Within r2SCAN meta-GGA, the (10-11) surface of GaVO4 (P3121) is found to have a surface energy of 0.83 J/m².
Within r2SCAN meta-GGA, W2Re10C7(10-17) (R-3m) is found to have a surface energy of 3.69 J/m².
NiPd3S(11-20) (R-3c) (no spin) was studied in r2SCAN meta-GGA (remark: perhaps lowered by a distortion), where its surface energy equals 1.18 J/m².
Within r2SCAN meta-GGA, the (001) surface of VO(AsO4) (Pnma) is found to have a surface energy of 0.58 J/m².
The (110) surface of Mg2SiO4 (Imma) was studied in r2SCAN meta-GGA (remark: may be polar), where its surface energy equals 1.65 J/m².
MnCo2Al4(01-15) (R-3m) was studied in r2SCAN meta-GGA, where its surface energy equals 2.01 J/m².
ZnAlCrO4(001) (Imma) was studied in r2SCAN+U (remark: may be polar), where its surface energy equals 2.05 J/m².
Within r2SCAN meta-GGA, Ba2Sr3Si7(10-10) (P-62m) is found to have a surface energy of 0.77 J/m².
Within r2SCAN meta-GGA, V33Cr3B16As6(010) (C2) (no spin) is found to have a surface energy of 2.44 J/m².
Within r2SCAN meta-GGA, ZnBe5N4(110) (Pmmn) (remark: perhaps lowered by a distortion) is found to have a surface energy of 0.75 J/m².
Within r2SCAN meta-GGA, Fe5Al4(301) (I4/mmm) is found to have a surface energy of 1.70 J/m².
Within r2SCAN meta-GGA, CaZnMnN2(01-12) (P3m1) (remark: may be polar) is found to have a surface energy of 1.18 J/m².